compound; theory; remark; result
AgMg(110)/rhombohedral perovskite-structured LaAlO₃(101̄0) interface; r²SCAN+rVV10; -; interlayer distance at the interface 1.78 Å
GaAs/In₀.₄₃₇₅Ga₀.₅₆₂₅As₀.₄₃₇₅P₀.₅₆₂₅, strained to GaAs (001); HSE06 + SOC; -; "electron barrier from GaAs into In₀.₄₃₇₅Ga₀.₅₆₂₅As₀.₄₃₇₅P₀.₅₆₂₅ -0.0405 eV; hole barrier from GaAs into In₀.₄₃₇₅Ga₀.₅₆₂₅As₀.₄₃₇₅P₀.₅₆₂₅ 0.176 eV; calculated E_g(GaAs) 1.30 eV; calculated E_g(In₀.₄₃₇₅Ga₀.₅₆₂₅As₀.₄₃₇₅P₀.₅₆₂₅) 1.44 eV"
Mg/BP(110) stack; r²SCAN with HSE06 band edges; "this method failed a lab check: a barrier's change between two contacts on one III–V crystal; this method failed a lab check: a barrier's change between two nitrides or other such compounds on Si or Ge"; "Schottky barrier height for electrons 1.41 eV; Schottky barrier height for holes 0.540 eV"
V₃Si(100)/Ba₅Sb₄(001) interface, lattice match 2; r²SCAN+rVV10 with HSE06 band edges; this method failed a lab check: a barrier's change between two metals on one substrate; "Schottky barrier height for electrons 0.473 eV; Schottky barrier height for holes 0.241 eV"
ScF₃(110)/MoSe₂(0001) heterojunction; r²SCAN+rVV10 with HSE06 band edges; -; "hole barrier from ScF₃ into MoSe₂ -7.63 eV; electron barrier from MoSe₂ into ScF₃ -0.236 eV"
AlP(110)/cubic CdSe(110) heterojunction; r²SCAN+rVV10 with HSE06 band edges; -; "hole barrier from AlP into CdSe 0.0998 eV; electron barrier from CdSe into AlP 0.975 eV"
Fm-3m Ag(110) on I4/mmm Ca4P2O(110), fit 3; r²SCAN+rVV10 with HSE06 band edges; this method failed a lab check: a barrier's change between two metals on one substrate; "Schottky barrier height for electrons 1.06 eV; Schottky barrier height for holes 0.978 eV"
NaBiO₃(0001)/WSe₂(0001) interface; r²SCAN+rVV10; -; "work of separation 0.340 J/m2; minimum distance across the interface d_min 3.10 Å; interface dipole potential step ΔV -0.352 eV"
Sn(110)/Ba₂SnO₄(001) interface; r²SCAN+rVV10; -; "minimum distance across the interface d_min 2.28 Å; interface dipole potential step ΔV 3.20 eV"
MoSe₂(0001)/Ba₂SnO₄(001) heterojunction; r²SCAN+rVV10 with HSE06 band edges; -; "hole barrier from MoSe₂ into Ba₂SnO₄ 0.109 eV; electron barrier from Ba₂SnO₄ into MoSe₂ -2.91 eV"
Pm-3m K3OI(110) on P-3m1 Mg3Nb6O11(11-20); r²SCAN+rVV10; -; "work of separation 1.55 J/m2; minimum distance across the interface d_min 1.87 Å; interface dipole potential step ΔV -4.23 eV"
tetragonal MoO₂(001)/BAsO₄(100) interface; r²SCAN+rVV10; this method failed a lab check: work of separation; work of separation 2.01 J/m2
MgB₂(101̄1)/Ir₂P(100) interface; r²SCAN+rVV10; -; "work of separation 5.03 J/m2; minimum distance across the interface d_min 2.00 Å; ΔΦ (MgB₂ relative to Ir₂P) -1.53 eV"
Al(111)/ZrSi(111) interface, lattice match 4; r²SCAN+rVV10; -; "work of separation 2.17 J/m2; minimum distance across the interface d_min 2.49 Å; ΔΦ (Al relative to ZrSi) -0.0835 eV"
AuI(001)/monoclinic Ga₂O₃(100) interface; r²SCAN+rVV10; -; "work of separation 0.291 J/m2; minimum distance across the interface d_min 3.32 Å; interface dipole potential step ΔV -0.0611 eV"
Rb₂SnCl₆(111)/RbHoSe₂(0001) heterojunction; r²SCAN+rVV10 with HSE06 band edges; 4f levels left out; "hole barrier from Rb₂SnCl₆ into RbHoSe₂ -3.44 eV; electron barrier from RbHoSe₂ into Rb₂SnCl₆ -2.22 eV"